Simulation summary

compound	case	functional	remark	result
amorphous SiO$_{2}$ with 4.1 OH per 100 Å² of surface	tricarbonyl(1,3-cyclohexadiene)ruthenium adsorbed, cell footprint 1.45 nm², gas pressure set to 10 Pa	transition-state theory on ωB97M-V//r²SCAN+rVV10	not checked against measurements; one patch of a glass that a learned potential made; the slab has a lower form	log10 of the equilibrium fractional coverage by the intact molecule, ignoring reactions (250 °C) -6.7
amorphous Si$_{3}$N$_{4}$, surface groups: 4.3 NH$_{2}$/nm² + 4.3 NH/nm²	MoO2Cl2 adsorbed on a full inhibitor layer of methanesulfonic acid (bound by MeSO3H + NH2* → CH3SO3* + NH3; 3.4 per nm²), cell footprint 1.16 nm², gas pressure set to 10 Pa	transition-state theory on r²SCAN+rVV10	not checked against measurements; one patch of a glass that a learned potential made; the slab has a lower form; with estimated vibrations	log10 of the equilibrium fractional coverage by the intact molecule, ignoring reactions (400 °C) -7.6
clean (100) surface of TiN	bis(tert-butylimido)bis(dimethylamido)molybdenum adsorbed on a full inhibitor layer of 3-hexyne (bound by hexyne → C6H9* + ½ H2; 2.8 per nm²), cell footprint 1.78 nm², gas pressure set to 10 Pa	transition-state theory on optB88-vdW//r²SCAN+rVV10	not checked against measurements; its electronic state is in doubt; with estimated vibrations	log10 of the equilibrium fractional coverage by the intact molecule, ignoring reactions (250 °C) -7.3
amorphous HfO$_{2}$ with 6.7 OH per 100 Å² of surface	H2O adsorbed on a full inhibitor layer of benzenethiol (bound by PhSH + OH* → C6H5S* + H2O; 4.2 per nm²), cell footprint 1.19 nm², gas pressure set to 10 Pa	transition-state theory on optB88-vdW//r²SCAN+rVV10	r2SCAN+rVV10 missed its lab check on layers' densities and losses; one patch of a glass that a learned potential made	log10 of the equilibrium fractional coverage by the intact molecule, ignoring reactions (250 °C) -2.7
pristine W(110)	tetrakis(dimethylamido)hafnium adsorbed on a full inhibitor layer of ethanol (bound by EtOH → C2H5O* + ½ H2; 6.7 per nm²), cell footprint 1.48 nm², gas pressure set to 10 Pa	transition-state theory on r²SCAN+rVV10	not checked against measurements; with estimated vibrations	log10 of the equilibrium fractional coverage by the intact molecule, ignoring reactions (250 °C) -9.1
amorphous Al$_{2}$O$_{3}$ with 7.2 OH per 100 Å² of surface	MoO2Cl2 adsorbed on a full inhibitor layer of dichlorodimethylsilane (bound by SiMe2Cl2 + H* → SiC2H6Cl* + HCl; 3.6 per nm²), less one molecule per cell,, cell footprint 1.11 nm², gas pressure set to 10 Pa	transition-state theory on optB88-vdW//r²SCAN+rVV10	not checked against measurements; one patch of a glass that a learned potential made; the slab has a lower form; with estimated vibrations	log10 of the equilibrium fractional coverage by the intact molecule, ignoring reactions (400 °C) -7.4
pristine Ru(0001)	H2O adsorbed on a full inhibitor layer of aniline (bound by aniline → C6H6N* + ½ H2; 1.9 per nm²), cell footprint 1.57 nm², gas pressure set to 10 Pa	transition-state theory on rev-vdW-DF2//r²SCAN+rVV10	r2SCAN+rVV10 missed its lab check on layers' densities and losses	log10 of the equilibrium fractional coverage by the intact molecule, ignoring reactions (250 °C) -4.9
pristine Mo(110)	NH3 adsorbed, cell footprint 1.12 nm², gas pressure set to 10 Pa	transition-state theory on optB88-vdW//r²SCAN+rVV10	not checked against measurements	log10 of the equilibrium fractional coverage by the intact molecule, ignoring reactions (250 °C) -0.9